DFT results

We ran HSE06+D3 on dry ice (carbon dioxide) (P = 0.5 GPa) and found that its calculated minimum direct band gap is 8.628 eV.
We ran Stillinger-Weber (force field) on HgCd5S5Se (Cm) and found that its lowest zone-centre optic mode frequency (negative when imaginary) is 67.73 cm^-1.
We ran DFT-PBEsol on Y4AgLi3Se8 (P-3m1) and found that its elastic Debye temperature θ_D is 267.8 K.
When indium(III) sulfide (R-3c) (+5.4% [11-20]/[1-100] shear strain) is calculated with DD-RSH-CAM, the calculated minimum direct band gap is 1.606 eV. In the lab, unstrained In2S3 (β, I41/amd) shows a smallest direct gap of 2.03 eV (300 K, optical).